Simulation summary

B3LYP-D4/C-PCM predicts that the first transition state in the aqueous cleavage of the Si-Si bond of Si(OH)F2-SiH3 (a cluster model of silicon) by HF2⁻ (3 further explicit waters, etchant at 1 mol/L, associative path; at this point: Si-F forms and H transfer) has a Si–Si distance to the leaving group of 2.326 angstrom, an imaginary frequency magnitude of 146 cm^-1, a forming Si–F bond distance of 2.302 angstrom and an angle θ between the incipient bond and the bond to the leaving group (LG) of 74 deg. B3LYP-D4/C-PCM gives the third transition state in the aqueous cleavage of the Si-Si bond of SiF2-Si on an edge of a ten-atom cage cut from silicon and capped with H, as on a (100) face (a cluster model of silicon) by OH⁻ (3 further explicit waters, etchant at 1 mol/L, associative path; at this point: H transfer) a Si–Si distance to the leaving group of 4.159 angstrom and an imaginary frequency magnitude of 714 cm^-1. B3LYP-D4/C-PCM predicts that the second intermediate in the aqueous cleavage of the Si-Si bond of Si(OSiH3)2(SiH3)-SiH3 (a cluster model of silicon under its native oxide) by F⁻ (3 further explicit waters, etchant at 1 mol/L, associative path; at this point: with the bond broken and a new group on the center) has a Si–Si distance to the leaving group of 4.072 angstrom, a silicon–fluorine distance in the new bond of 1.627 angstrom and a new bond–leaving group bond angle of 171 deg. B3LYP-D4/C-PCM predicts that the first intermediate in the aqueous cleavage of the Si-Si bond of Si(SiH3)2(OH)-SiH3 (a cluster model of silicon) by HF2⁻ (4 further explicit waters, etchant at 1 mol/L, associative path; at this point: adduct) has a Si–Si distance to the leaving group of 2.350 angstrom, a silicon–fluorine distance in the new bond of 1.851 angstrom and a new bond–leaving group bond angle of 86 deg. B3LYP-D4/C-PCM predicts that the intermediate in the aqueous oxidation of the Si-Si bond of SiH2(OH)-SiH3 (a cluster model of silicon) by peracetic acid (3 further explicit waters, etchant at 1 mol/L, multistep oxidation; at this point: adduct) has a Si–Si distance to the leaving group of 2.376 angstrom. B3LYP-D4/C-PCM predicts that the second transition state in the aqueous oxidation of the Si-Si bond of Si(OH)-Si under the dimer of a nine-atom cage cut from Si(100) and capped with H (a cluster model of silicon) by H2O2 (3 further explicit waters, etchant at 1 mol/L, multistep oxidation; at this point: Si-O forms, Si-Si breaks, O-O breaks and 3 H transfers) has a Si–Si distance to the leaving group of 2.492 angstrom and an imaginary frequency magnitude of 119 cm^-1. B3LYP-D4/C-PCM predicts that the second transition state in the aqueous oxidation of the Si-Si bond of Si(SiH3)F2-SiH3 (a cluster model of silicon) by H2O2 with HF (3 further explicit waters, etchant at 1 mol/L, its parts already together, multistep oxidation; at this point: Si-O forms, Si-Si breaks, O-O breaks and H transfer) has a Si–Si distance to the leaving group of 2.451 angstrom and an imaginary frequency magnitude of 368 cm^-1. B3LYP-D4/C-PCM predicts that the second transition state in the aqueous oxidation of the Si-Si bond of SiH(SiH3)2-SiH3 (a cluster model of silicon) by H2O2 with HF (3 further explicit waters, etchant at 1 mol/L, its parts already together, multistep oxidation; at this point: Si-O forms, Si-Si breaks, O-O breaks and 2 H transfers) has a Si–Si distance to the leaving group of 2.446 angstrom, an imaginary frequency magnitude of 510 cm^-1, a forming Si–O bond distance of 2.601 angstrom and an angle θ between the incipient bond and the bond to the leaving group (LG) of 43 deg.